Computed values

Within r²SCAN, the (110) surface of Sc4Zr5 [I4/mmm] (20.2 Å film) is found to have a surface energy of 1.19 J/m².
Within LDA, orthorhombic SnY6Zn5 [No. 71] (remark: doubtful: it includes the strain energy of another functional's geometry) is found to have a formation energy of -0.42 eV per atom.
The (110) surface of tetragonal Ir5Mo4V [No. 123] (7.7-Å-thick slab) was studied in SevenNet-0 (machine-learned potential), where its surface energy equals 2.63 J/m².
The (10-10) surface of hexagonal Sb2ZnZr6 [No. 189] (13.2-Å-thick slab) was studied in LDA (remark: doubtful: it includes the strain energy of another functional's geometry), where its surface energy equals 1.78 J/m².
Within LAK, monoclinic Al4As8Ga3In [No. 5] is found to have a calculated widest gap near the Fermi level of 1.599 eV and a calculated gap between filled and empty levels of 1.599 eV.
Within r2SCAN+D3(BJ), Sb substituting for Se (site 4 of 4) in HfZrS2Se2 [P3m1] (1 in 16) is found to have a lattice constant a of 3.706 Å, a lattice constant c of 24.28 Å, a mean distance from the doped site to its 3 nearest neighbours of 2.968 Å and a change in volume per atom of 0.395 %.
tetragonal AuZr3 [No. 123] was studied in r²SCAN, where its formation energy equals -0.33 eV per atom.
The Hf_Ti defect (14-fold site) in trigonal Sn7Ti10 [No. 162] (1 in every 20 substituted) was studied in PET-OMAD-S (machine-learned potential), where its substitution energy equals 0.05 eV.
orthorhombic Ge2Ti [No. 62] was studied in r²SCAN, where its lattice constant a equals 6.078 Å, its lattice constant b equals 3.633 Å, its lattice constant c equals 8.907 Å, its density equals 6.523 g/cm³, its mean distance to the nearest neighbour equals 2.593 Å and its mean distance from Ti to its 9 nearest neighbours equals 2.734 Å. As measured, Ge2Ti (TiSi2 type, Fddd) has a density of 6.69 g/cm³ (X-ray).
YGaF6 [Fm-3m] was studied in r2SCAN+D3(BJ)-ATM, where its calculated widest gap near the Fermi level equals 7.635 eV and its calculated gap between filled and empty levels equals 7.635 eV.
Within GGA-PBEsol, BaMg2Bi2 [I4/mmm] is found to have a bulk modulus of 34 GPa.
Within r2SCAN+SOC, the Ag_Pt defect (next to 4 Mg and 8 Pt) in orthorhombic MgPt3 [No. 65] (dopant: Ag, 2.78%) is found to have a density of states within about 0.4 eV of the Fermi level of 0.610 states/eV per atom.
Within HSE, the (11-20) surface of trigonal AsGa2In2N3 [No. 156] (5.3-Å-thick slab) is found to have a calculated band gap of 1.09 eV.
The As_S defect (site 5 of 6) in trigonal Cd2Hg3S6Zn [No. 156] (1 in every 24 substituted) was studied in HSE (remark: doubtful: it includes the strain energy of another functional's geometry), where its substitution energy equals 2.36 eV.
Within GGA-PBEsol, the (100) surface of tetragonal CoFeNi3 [No. 107] (6.1-Å-thick slab) is found to have a magnetic moment of 1.31 μB per atom.
Within rVV10, monoclinic NbO10V3 [No. 6] is found to have a hole mass (harmonic mean over directions) of 2.154 m_e, a shear modulus (Hill average) of 40.63 GPa, a Young's modulus (Hill average) of 107.2 GPa, a highest zone-centre vibration of the computed cell of 965.6 cm⁻¹, a Poisson's ratio (Hill average) of 0.319 and a longitudinal speed of sound in a polycrystal of 6.441 km/s.
Within r²SCAN, monoclinic Al10AuCuNi4 [No. 5] is found to have a density of states within about 0.4 eV of the Fermi level of 0.287 states/eV per atom and an energy of mixing from Ni2CuAl5 and Ni2AuAl5 in the P2 structure of -1.043 meV/atom.
The (100) surface of tetragonal Cl5Fr2OTa [No. 107] (14.2-Å-thick slab) was studied in r²SCAN, where its surface energy equals 0.10 J/m².
The (010) surface of monoclinic CdPb3SSe3 [No. 8] (6.3-Å-thick slab) was studied in HLE16, where its calculated smallest direct gap equals 1.216 eV.
Within optB88-vdW, the neutral V_Ca defect in monoclinic Al3Ca2Ir2 [No. 12] (supercell of 28 atoms) is found to have a density of states within about 0.4 eV of the Fermi level of 0.482 states/eV per atom.
Within GGA-PBEsol, the (010) surface of monoclinic AsIn5N2Sb2 [No. 8] (6.0-Å-thick slab) is found to have an ionization energy of 4.89 eV.
The (110) surface of cubic Co2GeTi [No. 225] (8.2-Å-thick slab) was studied in r²SCAN (remark: doubtful), where its surface energy equals 2.21 J/m².
Within GGA-PBEsol, the Si_Al defect in Al2C3Ti5 MAX phase (1 in every 8 substituted) is found to have a density of states within about 0.4 eV of the Fermi level of 0.337 states/eV per atom.
KAgInCl6 [C2] was studied in r2SCAN-L, where its density of states within about 0.2 eV of the Fermi level equals 0.606 states/eV per atom.